Computed values

La<sub>2</sub>GdPb<sub>9</sub> (P-3m1) | HISS | magnetization M 0.6 μB/atom
Zn<sub>3</sub>CoN (P4/mmm), uniaxial [001] strain of +2% | DFT (r2SCAN) | magnetization M 0.2 μB/atom